Simulation summary

formula	case	theory	remark	¹⁷O quadrupole coupling C_Q (eQV_zz/h) [MHz]
amorphous InGaZnO4 (a-InGaZnO4)	O atom (bonded to 1 In and 3 Zn; 2.84 Å from the defect) at interstitial H (charge -1; as a hydroxyl; nearest metals Zn at 2.5 Å, Ga at 2.7 Å, Zn at 2.7 Å, In at 2.8 Å and Zn at 2.8 Å)	HSE06 on r2SCAN geometries	such values missed their lab check; a learned potential made the glass; metals trap two of the electrons, and in HSE06 such forms are almost never as stable as charge +1; includes a lasting rearrangement of the glass	1.28